Computed values

Q: What does r2SCAN-D4//ωB97X-D3(BJ) give for the gas-phase ligand exchange TaH2F3 + AlH3 → TaH3F2 + AlH2F (remark: not checked against measurements)?
A: The enthalpy change of the reaction at 298 K is -9.1 kJ mol⁻¹.

Task: estimate the PBE0-D3(BJ)//ωB97X-D3(BJ) result for the ligand-exchange reaction SiH2(CH2CH3)(N(CH3)2) + Zn(C2H5)2 → SiH(CH2CH3)2(N(CH3)2) + ZnH(C2H5) in the gas phase (remark: not checked against measurements).
Answer: enthalpy change of the reaction at 298 K -30.4 kJ mol⁻¹